crystal & symmetry & theory & result \\
\hline
Cs$_{2}$SrSn$_{4}$ & C2/m & r2SCAN & density ρ 4.37 g/cm³; signed distance to the hull of all other phases (positive above) 35 meV per atom; atomization energy per atom 2.78 eV per atom \\
MnB$_{2}$O$_{4}$ & Ama2 & r²SCAN+U & density ρ 3.97 g/cm³ \\